Formula & Space group & System & Method & Result \\
\hline
Ba$_{3}$In$_{2}$Bi$_{4}$ intermetallic & C2/m & (010) face, 9.8 Å film & PBEsol & density of states within about 0.2 eV of the Fermi level 0.512 states/eV per atom \\
Al$_{2}$VB$_{2}$O$_{7}$ & R32 & - & r2SCAN & lattice constant a 4.667 Å; lattice constant c 22.87 Å \\
Pt$_{3}$HfSe$_{5}$Te$_{3}$ & P3m1 & neutral Pt vacancy (VPt) (site 3 of 3), 36-atom cell & r2SCAN+D3(BJ) & density of states within about 0.4 eV of the Fermi level 0.325 states/eV per atom \\
TiMo$_{5}$PtAl intermetallic & Pmm2 & neutral Mo on the Pt site (MoPt), 32-atom cell & r2SCAN+SOC & density of states within about 0.4 eV of the Fermi level 0.854 states/eV per atom \\